Simulation summary

crystal & symmetry & theory & result \\
\hline
InLaMg & Imma, no. 74 & r²SCAN & bare Drude plasma energy 3.47 eV; lowest unscreened intraband plasma energy over electric-field directions 2.72 eV; energy of the lowest-lying plasmon 11.45 eV; −ε$_{1}$/ε$_{2}$ at 633 nm 0.43; α$_{s}$ (opaque sample) 38 %; fraction of daylight transmitted by a 10-nm-thick film 24 % \\
MoW & C2/m, no. 12 & r²SCAN & bare Drude plasma energy 7.60 eV; energy of the lowest-lying plasmon 10.79 eV; α$_{s}$ (opaque sample) 36 %; fraction of daylight transmitted by a 10-nm-thick film 15 %; width of the energy range where the principal components of Re ε differ in sign 0.00 eV; average interband ε₂ between 800 and 2500 nm 21 \\